Calculated properties

## amorphous InGaZnO4, O atom (bonded to 2 In and 2 Ga at 2.04 to 2.20 Å), defect-free, quenched sample 6
r2SCAN results
remark: such values missed their lab check; a learned potential made the glass
¹⁷O quadrupole coupling C_Q (eQV_zz/h): 2.67 MHz
asymmetry parameter of the nuclear quadrupole interaction: 0.43

## amorphous ternary oxide containing indium and gallium in a mole ratio of 1 to 5, O atom (bonded to 3 Ga; 3.35 Å from the defect) at interstitial H (charge +1; as a hydroxyl; nearest metals Ga at 2.5 Å, Ga at 2.5 Å, Ga at 2.7 Å, Ga at 2.8 Å and Ga at 3.1 Å)
r2SCAN results
remark: such values missed their lab check; a learned potential made the glass
¹⁷O quadrupole coupling C_Q (eQV_zz/h): 4.52 MHz
asymmetry parameter of the nuclear quadrupole interaction: 0.65

## Ga$_{2}$O$_{3}$ in the amorphous state, O atom (bonded to 3 Ga at 1.85 to 1.92 Å) (the lower in coupling of 2 such), quenched structure 4, no defects
HSE06 on r2SCAN geometries results
remark: such values missed their lab check; a learned potential made the glass
¹⁷O quadrupole coupling C_Q (eQV_zz/h): 5.85 MHz

## amorphous InGaZnO_x (In/Ga/Zn molar ratio 4/2/3), O atom (neighbours Ga at 1.82 Å (which has 4 O), Zn at 2.04 Å (3 O), In at 2.10 Å (5 O); 2.38 Å from the defect) at an O vacancy (charge +2; the missing O was bonded to 2 In, 1 Ga and 1 Zn; nearest metals Zn at 1.8 Å, Ga at 2.5 Å, In at 2.6 Å, In at 2.7 Å and Zn at 3.5 Å)
LAK on r2SCAN geometries results
remark: such values missed their lab check; a learned potential made the glass; the structure isn't a minimum in HSE06
¹⁷O quadrupole coupling C_Q (eQV_zz/h): 4.13 MHz
asymmetry parameter of the nuclear quadrupole interaction: 0.19

## amorphous InGaZnO_x (In/Ga/Zn molar ratio 5/1/3), O atom (bonded to 2 In and 2 Zn; 3.25 Å from the defect) at an O vacancy (charge 0; the missing O was bonded to 2 In, 1 Ga and 1 Zn; nearest metals Ga at 1.8 Å, In at 2.1 Å, In at 2.1 Å, Zn at 2.5 Å and Ga at 3.5 Å)
r2SCAN results
remark: such values missed their lab check; a learned potential made the glass
¹⁷O quadrupole coupling C_Q (eQV_zz/h): 1.87 MHz
asymmetry parameter of the nuclear quadrupole interaction: 0.12

## amorphous In-Ga-Zn oxide (In:Ga:Zn = 1:1:4), O atom (bonded to 3 Zn at 1.88 to 1.91 Å), defect-free, quenched sample 2
r2SCAN results
remark: such values missed their lab check; a learned potential made the glass
¹⁷O quadrupole coupling C_Q (eQV_zz/h): 3.95 MHz
asymmetry parameter of the nuclear quadrupole interaction: 0.43

## amorphous InGaZnO_x (In/Ga/Zn molar ratio 3/1/2), O atom (of a hydroxyl; neighbours Zn at 1.99 Å (which has 4 O), In at 2.16 Å (6 O), Ga at 2.30 Å (5 O); H at 0.973 Å; 0.97 Å from the defect) at interstitial H (charge +1; as a hydroxyl; nearest metals Zn at 2.5 Å, In at 2.7 Å, Ga at 2.8 Å, Ga at 3.0 Å and In at 3.1 Å)
r2SCAN results
remark: such values missed their lab check; a learned potential made the glass; the structure isn't a minimum in HSE06
¹⁷O quadrupole coupling C_Q (eQV_zz/h): -5.94 MHz
asymmetry parameter of the nuclear quadrupole interaction: 0.56

## amorphous InGaZnO_x (In/Ga/Zn molar ratio 10/1/1), O atom (bonded to 3 In and 1 Ga at 1.88 to 2.24 Å), quenched structure 1, no defects
r2SCAN with semicore states results
remark: such values missed their lab check; a learned potential made the glass; the sign means little, as η is near 1
¹⁷O quadrupole coupling C_Q (eQV_zz/h): 2.31 MHz

## amorphous InGaZnO_x (In/Ga/Zn molar ratio 2/1/3), O atom (bonded to 1 Ga and 2 Zn; to 2 Ga and 1 Zn without the defect; 1.61 Å from the defect) at interstitial H (charge -1; as a hydroxyl; nearest metals Ga at 2.4 Å, Zn at 2.5 Å, Zn at 2.5 Å, In at 2.5 Å and Zn at 2.6 Å)
r2SCAN results
remark: such values missed their lab check; a learned potential made the glass; it may ionize in a larger cell; metals trap two of the electrons, and in HSE06 such forms are almost never as stable as charge +1; includes a lasting rearrangement of the glass
¹⁷O quadrupole coupling C_Q (eQV_zz/h): 3.51 MHz
asymmetry parameter of the nuclear quadrupole interaction: 0.60

## amorphous ternary oxide containing indium and zinc in a mole ratio of 1 to 2, O atom (bonded to 3 In and 1 Zn at 2.04 to 2.25 Å), quenched structure 1, no defects
r2SCAN results
remark: such values missed their lab check; a learned potential made the glass
¹⁷O quadrupole coupling C_Q (eQV_zz/h): -2.61 MHz
asymmetry parameter of the nuclear quadrupole interaction: 0.34

## In$_{2}$O$_{3}$ in the amorphous state, O atom (bonded to 4 In; to 3 In without the defect; 3.98 Å from the defect) at interstitial H (charge -1; as a hydroxyl; nearest metals In at 2.6 Å, In at 2.6 Å, In at 2.8 Å, In at 2.9 Å and In at 3.0 Å)
r2SCAN results
remark: such values missed their lab check; a learned potential made the glass; it may ionize in a larger cell; metals trap two of the electrons, and in HSE06 such forms are almost never as stable as charge +1; includes a lasting rearrangement of the glass
¹⁷O quadrupole coupling C_Q (eQV_zz/h): -2.96 MHz
asymmetry parameter of the nuclear quadrupole interaction: 0.41

## amorphous In-Zn oxide (In:Zn = 5:1), O atom (bonded to 5 In at 2.18 to 2.58 Å), defect-free, quenched sample 1
HSE06 on r2SCAN geometries results
remark: such values missed their lab check; a learned potential made the glass
¹⁷O quadrupole coupling C_Q (eQV_zz/h): -1.85 MHz

## amorphous In-Zn oxide (In:Zn = 1:3), O atom (bonded to 4 Zn; 2.49 Å from the defect) at an O vacancy (charge +2; the missing O was bonded to 1 In and 3 Zn; nearest metals Zn at 1.7 Å, In at 2.0 Å, Zn at 2.6 Å, Zn at 3.1 Å and Zn at 3.2 Å)
HSE06 on r2SCAN geometries results
remark: such values missed their lab check; a learned potential made the glass
¹⁷O quadrupole coupling C_Q (eQV_zz/h): 3.17 MHz

## amorphous InGaZnO_x (In/Ga/Zn molar ratio 2/2/1), O atom (bonded to 3 In and 1 Zn; 2.70 Å from the defect) at interstitial H (charge -1; as a hydroxyl; nearest metals In at 2.5 Å, In at 2.7 Å, Ga at 2.8 Å, In at 2.8 Å and In at 2.9 Å)
r2SCAN results
remark: such values missed their lab check; a learned potential made the glass; metals trap two of the electrons, and in HSE06 such forms are almost never as stable as charge +1
¹⁷O quadrupole coupling C_Q (eQV_zz/h): 1.87 MHz
asymmetry parameter of the nuclear quadrupole interaction: 0.37

## amorphous ternary oxide containing gallium and zinc in a mole ratio of 1 to 2, O atom (bonded to 1 Ga and 2 Zn; 2.86 Å from the defect) at an O vacancy holding one H (charge +1; as H on metal; the missing O was bonded to 4 Zn; nearest metals Zn at 1.8 Å, Zn at 2.0 Å, Zn at 2.5 Å, Zn at 3.0 Å and Ga at 3.0 Å)
LAK on r2SCAN geometries results
remark: such values missed their lab check; a learned potential made the glass
¹⁷O quadrupole coupling C_Q (eQV_zz/h): 4.98 MHz

## amorphous InGaZnO_x (In/Ga/Zn molar ratio 1/1/2), O atom (bonded to 1 In, 1 Ga and 2 Zn; 2.64 Å from the defect) at interstitial H (charge -1; as H on metal; nearest metals Zn at 1.6 Å, Zn at 1.9 Å, Zn at 2.6 Å, Ga at 2.8 Å and Zn at 3.2 Å)
r2SCAN results
remark: such values missed their lab check; a learned potential made the glass; usually not the lowest form at this charge
¹⁷O quadrupole coupling C_Q (eQV_zz/h): 3.12 MHz
asymmetry parameter of the nuclear quadrupole interaction: 0.84